According to r2SCAN+rVV10, Co_6 supported on CH3-passivated Si(111), every top-layer Si atom capped by a single CH3 (lowest heaped or upright form) (remark: may include a change of the surface itself; an atom lies within the surface; the lowest form lies wholly beneath the top layer) has a shortest bond length to surface Si of 2.24 Å, a net Hirshfeld spin moment of the cluster of 2.7 μ_B and a cluster–substrate binding energy excluding the relaxation of the detached cluster (positive = bound) of 16.18 eV.